Computed values

Within DFT-PBEsol, the tetragonal Al4 Ni1 Zn1 (100) surface (I422, no. 97) (6.0 Å film) is found to have a calculated bandgap of 0.00 eV.